Calculated properties

formula	space group	system	theory	remark	result
a-Ta$_2$O$_5$ (4.7 OH/nm²)	-	reaction O-H* + Ru(EtCp)2 → O-Ru(EtCp)* + EtCpH (Ru(EtCp)2 = bis(ethylcyclopentadienyl)ruthenium) at a full inhibitor layer of acetylacetone (enol) (bound by Hacac + OH* → C5H7O2* + H2O; 3.1 per nm²), 1.27 nm² cell, gas at 10 Pa	transition-state theory on HSE06-D3(BJ)//r²SCAN+rVV10	not checked against measurements; no saddle was found; one patch of a glass that a learned potential made; the products lie above the transition state; the slab has a lower form; with estimated vibrations	log10 of the probability of reaction per gas-surface collision at 250 °C -19.0
a-SiO$_2$ (4.1 OH/nm²)	-	reaction O-H* + Hf(OiPr)4 → O-Hf(OiPr)3* + iPrOH (Hf(OiPr)4 = tetraisopropoxohafnium) at a full inhibitor layer of acetic acid (bound by AcOH + OH* → C2H3O2* + H2O; 3.4 per nm²), less one molecule per cell,, 1.45 nm² cell	ωB97M-V//r²SCAN+rVV10	not checked against measurements; one patch of a glass that a learned potential made; the separated products may be too high; the slab has a lower form	overall reaction energy, separated reactants to separated products -0.95 eV
bare TiN(100)	-	reaction thiophene → C4H4S* (with its ring open), 1.16 nm² cell	r²SCAN+rVV10	-	net Bader charge of the reacting S atom at the TS -0.27 e; net Bader charge of the reacting C atom at the TS -0.32 e
decomposition of chemisorbed or physisorbed H$_2$O to surface-bound OH and H on Co/Si-terminated CoSi$_2$(110)	-	-	r²SCAN+rVV10//rev-vdW-DF2	not checked against measurements	reaction energy with each species adsorbed separately -0.90 eV
SiO adsorbed on the Si-terminated (10$\bar{1}$1) surface of hexagonal MoSi$_2$	-	-	detailed balance with unit sticking on rev-vdW-DF2	this method missed its lab check on binding energies	log10 k$_{des}$(200 °C) in s⁻¹ -11.6; log10 k$_{des}$(300 °C) in s⁻¹ -6.7; log10 k$_{des}$(400 °C) in s⁻¹ -3.3
pristine platinum (111) substrate	-	Ru atom (in C5H5Ru; bonded to 5 C, and to 4 Pt of the surface) of the adsorbed product of the step RuCp2 → Ru(C5H5)* + C5H5*, coverage 0.94 per nm²	PBEsol ΔSCF on r²SCAN+rVV10 geometries	not checked against measurements; the program warned about the relaxation's electronic state; the product may have lower forms; less sure for a transition metal in a compound	core-level Ru 3d5/2 binding-energy shift (relative to Ru bonded to 10 C in gaseous RuCp2, after adding the adsorbate-free surface's work function) -0.23 eV
180° domain wall on (010) in polar orthorhombic (Pca21) HfO$_2$	-	with the tetragonal pattern reversed and the polar layers shifted by half a cell	HSE06 on r²SCAN+rVV10 geometries	not checked against measurements	computed band-gap energy (of a single domain, on the supercell's k-mesh) 6.11 eV; computed band-gap energy (with the walls, on the supercell's k-mesh) 5.33 eV; valence band maximum relative to that of a single domain 0.53 eV; conduction band offset relative to a single domain -0.25 eV
P atom occupying one Sc site at a Σ11 (113)/[1$\bar{1}$0] symmetric tilt grain boundary in Cu3Au-type Al$_3$Sc	-	one solute atom per 1.11 nm²	RPBE	not checked against measurements; the solute relaxes over 1 Å off that site	solute segregation energy to the energetically preferred site from a substitutional site in bulk Al$_3$Sc (negative if bound) -1.28 eV
Pca2₁ Hf$_{0.5}$Zr$_{0.5}$O$_2$ with 3.12% Ba on cation sites, compensated by vacancies on 1.56% of O sites	-	stress-free, one quasi-random Zr16Hf15BaO63 cell, uniform polarization reversal through the tetragonal structure	r²SCAN+rVV10	not checked against measurements	switching barrier E$_b$ 66.4 meV per formula unit; energy of the polarization-reversed state with respect to the starting state, for a fixed dopant arrangement 51.9 meV per formula unit; spontaneous polarization P$_s$ (half the switched charge along c) 47.3 μC/cm2
gaseous Si(OMe)3(OAc)	-	name: (acetato)trimethoxysilane	ωB97M-V//ωB97X-D3(BJ)	the ion is at best metastable	C 2p weight in the excess-electron MO of the relaxed anion 48 %; O 2p weight in the excess-electron MO of the relaxed anion 28 %; C 2s weight in the excess-electron MO of the relaxed anion 7 %; H 1s weight in the excess-electron MO of the relaxed anion 7 %; Si 3p weight in the excess-electron MO of the relaxed anion 4 %; weight of the relaxed anion's excess-electron orbital outside the span of the occupied free-atom shells 5 %
ZnGaInO$_4$	P2/m, #10	(Ga$_{Zn}$ + Li$_{Zn}$) complex, with its cations ordered, in its lowest form at each charge	HSE06 hybrid DFT	the supercell may bias an open shell's anisotropy; not checked against measurements	change in charged-state formation energy at E$_F$ = VBM, q = +1, hydrostatic ΔV/V = -1.5% -13 meV; change in charged-state formation energy at E$_F$ = VBM, q = +1, hydrostatic ΔV/V = +1.5% 5 meV; change in defect formation energy at -2% biaxial strain in the (001) plane for charge state +1, with the Fermi level at the VBM -229 meV; change in defect formation energy at +2% biaxial strain in the (001) plane for charge state +1, with the Fermi level at the VBM 202 meV; formation energy relative to the unstrained crystal at -1% strain under [100] uniaxial stress, charge +1, Fermi energy at the valence band edge -22 meV; formation energy relative to the unstrained crystal at +1% strain under [100] uniaxial stress, charge +1, Fermi energy at the valence band edge 20 meV
bare Ru(0001)	-	reaction Hf(OiPr)4 → C12H27HfO4* + H* (by C-H scission; Hf(OiPr)4 = tetraisopropoxohafnium) at a full inhibitor layer of butanethiol (bound by BuSH → C4H9S* + ½ H2; 5.7 per nm²), 1.57 nm² cell, gas at 10 Pa	transition-state theory on r²SCAN+rVV10	not checked against measurements; from a constrained structure, not a true saddle; the inhibitors move aside, over an unknown barrier; with estimated vibrations	Arrhenius parameter E$_a$ for the rate constant from the adsorbed state at 250 °C 3.43 eV; log10 of the prefactor of the reaction from the adsorbed state in s⁻¹ at 250 °C 11.4; log10 of the first-order rate constant for reaction of the adsorbed species, in s⁻¹, at 250 °C -21.6; log10 of the probability of reaction per gas-surface collision at 250 °C -34.4
H/Si(100)-(2×1) at one H per dimer atom	-	reaction Si-H* + Ru(PhEt)(Et-chd) → Si-Ru(PhEt)(Et-chd·H)* (Ru(PhEt)(Et-chd) = (1-ethyl-1,4-cyclohexadiene)(ethylbenzene)ruthenium), 1.18 nm² cell, gas at 10 Pa	transition-state theory on r²SCAN+rVV10	this method missed its lab check on sticking probabilities; a lower path may exist; crowded by its periodic images; with estimated vibrations	log10 of the prefactor of the reaction from the adsorbed state in s⁻¹ at 250 °C 10.5; log10 of the first-order rate constant for reaction of the adsorbed species, in s⁻¹, at 250 °C -3.2
C$_2$H$_5$(a) → CH$_3$CH(a) + H(a) on the Mo(110) facet	-	-	rev-vdW-DF2	not checked against measurements	reaction energy with each species adsorbed separately -0.35 eV
zinc-blende GeSi	F-43m	interstitial N, ordered model, charge -1, no free-carrier scattering, 1e20 defects/cm³	HSE06 (partly with r²SCAN force constants) + T-matrix and Boltzmann transport	the same calculation in r2SCAN missed its lab check on dopants that give free carriers; from a small supercell, whose images affect the defect strongly; the real, disordered material conducts heat much less well	κ$_L$ at 200 K 69.8 W/(m·K); κ$_L$ at 400 K 41.0 W/(m·K); κ$_L$ at 600 K 31.0 W/(m·K)
gas-phase reaction BH3(NMe3) → BH3 + NMe3	-	-	PBE0-D3(BJ)	this method missed its lab check	enthalpy of bond dissociation at 298 K 160.6 kJ/mol; entropy of reaction at 298 K and 1 bar 161 J/(mol K)
amorphous In-Ga-Zn-O (In:Ga:Zn = 1:3:2)	-	O atom (bonded to 1 In, 1 Ga and 2 Zn; 2.74 Å from the defect) at interstitial H (charge -1; as a hydroxyl; nearest metals Ga at 2.4 Å, Ga at 2.4 Å, In at 2.6 Å, In at 2.6 Å and Ga at 3.0 Å)	HSE06 on r²SCAN geometries	such values missed their lab check; a learned potential made the glass; it may ionize in a larger cell; metals trap two of the electrons, and in HSE06 such forms are almost never as stable as charge +1	¹⁷O QCC (C_Q) -3.25 MHz
amorphous In-Ga-Zn-O (In:Ga:Zn = 2:1:3)	-	H atom (of a hydroxyl; nearest O at 1.009 and 1.65 Å; its O has In at 2.12 Å (which has 5 O), Zn at 2.24 Å (5 O), In at 2.28 Å (6 O)) at interstitial H (charge +1; as a hydroxyl; nearest metals Zn at 2.5 Å, In at 2.7 Å, In at 2.7 Å, In at 2.7 Å and Zn at 2.9 Å)	LAK on r²SCAN geometries	such values missed their lab check, which had only other elements; a learned potential made the glass; includes a lasting rearrangement of the glass	electric quadrupole coupling constant C_Q of the ²H nucleus 0.172 MHz; η (EFG) 0.07
bare (110) face of RuAl	-	surface Ru atom (bonded to H, 6 Al and 4 Ru, and to Si of the adsorbate; 0.1 Å above the adsorbate-free surface's top heavy atom) beside reacted SiHCl3 (split into Cl2Si (on Ru), H (on Ru) and Cl (on Al and Ru)), coverage 1.00 per nm²	r²SCAN ΔSCF on r²SCAN+rVV10 geometries	its lab check passed, but had no case like this; other products may be lower	Ru 3d5/2 core-level shift with respect to the substrate line 0.29 eV; Ru 3d5/2 initial-state shift vs. the substrate line 0.20 eV; final-state contribution to the Ru 3d5/2 core-level shift relative to the substrate peak 0.09 eV
a-InZnO (In:Zn = 1:1)	-	O atom (bonded to 3 In and 1 Zn; to 2 In and 1 Zn without the defect; 3.86 Å from the defect) at an O vacancy (charge 0; the missing O was bonded to 2 In and 1 Zn; nearest metals In at 1.7 Å, Zn at 1.7 Å, In at 1.8 Å, Zn at 3.4 Å and Zn at 3.5 Å)	r2SCAN meta-GGA	such values missed their lab check; a learned potential made the glass	¹⁷O QCC (C_Q) 4.07 MHz; η (EFG) 0.51
the reaction CH3C(CH3)N* → CH3C(CH2)N* + H* on Si-terminated Mo3Si(110)	-	-	optB88-vdW//rev-vdW-DF2	not checked against measurements	reaction energy with each species adsorbed separately 0.29 eV
bare W(110)	-	HfCl4 adsorbed on a full inhibitor layer of benzaldehyde (bound by benzaldehyde → C7H5O* + ½ H2; 2.0 per nm²), 1.48 nm² cell	optB88-vdW//r²SCAN+rVV10	not checked against measurements; the inhibitors move aside, over an unknown barrier	adsorption energy of the intact molecule, negative when bound -1.30 eV
orthorhombic Hf0.5Zr0.5O2(100) on amorphous SiO2	-	O atom (bonded to 1 Zr at 1.94 Å and 1 Hf at 1.94 Å with an angle of 117°; 0.4 Å into the orthorhombic Hf0.5Zr0.5O2 from the interface) in a stack	HSE06 ΔSCF	atoms' shifts narrowly missed their lab check; one small model of the interface; the alloy is an ordered stand-in	O 1s BE shift (vs. mean line inside orthorhombic Hf$_{0.5}$Zr$_{0.5}$O$_2$) -0.77 eV
hydroxylated hexagonal La$_2$O$_3$(0001) (10.0 OH/nm²)	-	Si atom (in C3H9Si; bonded to 3 C, and to O of the surface) of the adsorbed product of the step O-H* + SiMe3(NMe2) → O-SiMe3* + HNMe2, coverage 0.83 per nm²	r²SCAN+rVV10	one of several forms of this termination; the surface is metastable, as it has a lower form; the product may have lower forms	shortest Si–C bond 1.87 Å; longest Si–C bond 1.89 Å; length of the Si-O bond to the substrate 1.62 Å; vertical distance above the highest heavy atom of the adsorbate-free surface 1.5 Å